Simulation summary

compound; symmetry; case; theory; result
CsHg₂RbS₄Tl₂; P2; +1% biaxial strain in the (001) plane; PET-OMat-S (machine-learned potential); "energy relative to the unstrained cell 0.270 meV/atom; mean in-plane stress, positive in tension 0.104 GPa"
MgSeTe₂Zn₂; Imm2; +6.75% shear strain between [100] and [010]; r2SCAN+D3(BJ)-ATM+SOC; "energy relative to the unstrained cell 5.147 meV/atom; shear stress 0.887 GPa"
Ag₂Au₃Cu; C2/m; +1.5% uniaxial strain along [010]; PET-MAD-S 1.6 (machine-learned potential); "energy relative to the unstrained cell 0.436 meV/atom; uniaxial stress, positive in tension 0.597 GPa"
Al₂O₃; R3m; -1.5% biaxial strain in the (0001) plane; r2SCAN; "energy relative to the unstrained cell 8.210 meV/atom; mean in-plane stress, positive in tension -9.904 GPa"